| formula | space group | case | functional | remark | result |
|---|---|---|---|---|---|
| baddeleyite-type HfO2 | - | F–Sc defect pair (F_O–Sc_Hf), charge +1, spin 1/2, on the O site with 3 Hf at a mean 2.08 Å, about C1 symmetry, nucleus: O with 1 Sc at 2.16 Å and 2 Hf at 2.17 to 2.23 Å, with the most spin | r2SCAN on HSE06 geometries | in a test radical the isotropic part was over 25% off the all-electron value | ¹⁷O hyperfine coupling (Axx + Ayy + Azz)/3 -76.7 MHz; uniaxial hyperfine constant b of the oxygen-17 nucleus (A∥ = a + 2b) -99.3 MHz |
| beta-Ga2O3 | C2/m | C on O's site next to Ti on Ga's site, charge 0, spin 1/2, on the Ga site with 6 O at a mean 2.00 Å and the O site with 3 Ga at a mean 1.87 Å, about Cs symmetry, nucleus: C with 2 Ga at 1.89 Å and 1 Ti at 1.91 Å, part of the defect and with the most spin | DD-PBE0 on HSE06 geometries | this charge is never the stable one | A_iso(¹³C) 65.0 MHz; dipolar ¹³C hyperfine coupling constant T (A∥ = a_iso + 2T) 57.7 MHz; integrated spin magnetization in the atom's Voronoi volume 0.696 electrons |